DFT results

Within transition-state theory on HSE06-D3(BJ)//r2SCAN+rVV10, the reaction C6H9* + H2O → BuCCH + OH* at a full inhibitor layer of 1-hexyne (bound by BuCCH + OH* → C6H9* + H2O; 5.0 per nm²) on amorphous HfO2 surface bearing 6.7 OH groups per nm² (1.19 nm² periodic slab, gas held at 10 Pa) (remark: r2SCAN+rVV10 missed its lab check on layers' densities and losses; one patch of a glass that a learned potential made; other bonds change too; the loss may only thin the layer; the reference surface relaxed to a lower form) is found to have a log10 of the net rate per site in s⁻¹ at 150 °C, ignoring competing reactions of 1.6, a log10 of the net rate per site in s⁻¹ at 250 °C, ignoring competing reactions of 1.5, a log10 of the net rate per site in s⁻¹ at 350 °C, ignoring competing reactions of 1.4 and a log10 of the net rate per site in s⁻¹ at 450 °C, ignoring competing reactions of 1.4.